HSE gives monoclinic Ag8Cd15PdAl8O32 (C2) a calculated E_gap of 1.34 eV. r2SCANh gives monoclinic VIn17Al18P36 (Pm) a ΔE_f of -0.57 eV/atom.